[DFT-r2SCAN] CrIrNiV (space group Pmmm): unscreened plasma frequency = 5.28 eV, root-mean-square Fermi velocity = 4.12 ×10⁵ m/s, product of electrical resistivity ρ and carrier mean free path λ = 8.07 ×10⁻¹⁶ Ω m², lowest Drude plasma frequency = 4.83 eV, maximum Drude plasma frequency = 6.06 eV, electrical resistivity times electron mean free path (ρ·λ) for transport along the best axis = 6.51 ×10⁻¹⁶ Ω m²